Computed values

Within r²SCAN+rVV10 with HSE06 band edges, I41/amd HfSiO4(100) on F-43m GaSb(110) is found to have a VBM of HfSiO4 relative to GaSb of -4.60 eV and a CBM of HfSiO4 relative to GaSb of 2.07 eV.
Within r²SCAN+rVV10 with HSE06 band edges, a film of BeTe (110) [F-43m] on BaTiO3 (110) [P4mm] is found to have a VBM of BeTe relative to BaTiO3 of 3.39 eV and a CBM of BeTe relative to BaTiO3 of 2.49 eV.
a film of YCuO2 (10-10) [P63/mmc] on Ba2HfS4 (001) [I4/mmm] was studied in r²SCAN+rVV10 with HSE06 band edges, where its VBM of YCuO2 relative to Ba2HfS4 equals -0.443 eV and its CBM of YCuO2 relative to Ba2HfS4 equals 1.86 eV.
Within r²SCAN+rVV10 with HSE06 band edges, a film of MnF2 (110) [P42/mnm] on RuAl2 (111) [Fddd] is found to have a VBM of MnF2 relative to RuAl2 of -3.29 eV and a CBM of MnF2 relative to RuAl2 of 0.932 eV.
Within r²SCAN+rVV10 with HSE06 band edges, a film of RbNdSe2 (10-14) [R-3m] on PbTiO3 (100) [P4mm] (remark: 4f levels left out) is found to have a VBM of RbNdSe2 relative to PbTiO3 of 1.50 eV and a CBM of RbNdSe2 relative to PbTiO3 of 1.15 eV.
Within r²SCAN+rVV10 with HSE06 band edges, Pnma AlO2H(100) on P42/nmc ZrO2(100) is found to have a VBM of AlO2H relative to ZrO2 of -0.196 eV and a CBM of AlO2H relative to ZrO2 of 1.96 eV.
a film of Si (110) [Fd-3m] on GdTaO4 (001) [P2/c] was studied in r²SCAN+rVV10 with HSE06 band edges (remark: 4f levels left out), where its VBM of Si relative to GdTaO4 equals 3.81 eV and its CBM of Si relative to GdTaO4 equals -0.674 eV.
Within r²SCAN+rVV10 with HSE06 band edges, Pa-3 SrN2O6(110) on R-3m SnSb2Te4(0001) is found to have a VBM of SrN2O6 relative to SnSb2Te4 of -4.09 eV and a CBM of SrN2O6 relative to SnSb2Te4 of 1.48 eV.
I4/mmm Bi2O2Se(103) on P-4m2 InGaP2(100) [zincblende (110)] was studied in r²SCAN+rVV10 with HSE06 band edges, where its VBM of Bi2O2Se relative to InGaP2 equals -0.662 eV and its CBM of Bi2O2Se relative to InGaP2 equals -1.49 eV.
Within r²SCAN+rVV10 with HSE06 band edges, P21/m HfSe3(101) on Pbca ZnSb(100) is found to have a VBM of HfSe3 relative to ZnSb of -0.172 eV.
Pnma GeSe(100) on Pnma BeAl2O4(010), fit 2 was studied in r²SCAN+rVV10 with HSE06 band edges, where its VBM of GeSe relative to BeAl2O4 equals 3.99 eV and its CBM of GeSe relative to BeAl2O4 equals -3.08 eV.
Within r²SCAN+rVV10 with HSE06 band edges, a film of SiGe (110) [F-43m] on BAs (110) [F-43m] is found to have a VBM of SiGe relative to BAs of -0.253 eV and a CBM of SiGe relative to BAs of -0.999 eV.
Within r²SCAN+rVV10 with HSE06 band edges, a film of MgPSe3 (0001) [R-3] on Ga2O3 (100) [C2/m] is found to have a VBM of MgPSe3 relative to Ga2O3 of 1.14 eV and a CBM of MgPSe3 relative to Ga2O3 of -0.0254 eV.
a film of Na2Se (111) [Fm-3m] on SrCaSi (001) [Pnma] was studied in r²SCAN+rVV10 with HSE06 band edges, where its VBM of Na2Se relative to SrCaSi equals -2.73 eV and its CBM of Na2Se relative to SrCaSi equals -0.629 eV.
Within r²SCAN+rVV10 with HSE06 band edges, a film of AlN (10-10) [P63mc] on SiO2 (10-10) [P3221], fit 2 is found to have a VBM of AlN relative to SiO2 of 1.92 eV and a CBM of AlN relative to SiO2 of -0.296 eV.
Within r²SCAN+rVV10 with HSE06 band edges, a film of BaCu2O2 (100) [I41/amd] on AlGaAs2 (100) [P-4m2] [zincblende (110)], fit 2 is found to have a VBM of BaCu2O2 relative to AlGaAs2 of -0.407 eV and a CBM of BaCu2O2 relative to AlGaAs2 of 0.427 eV.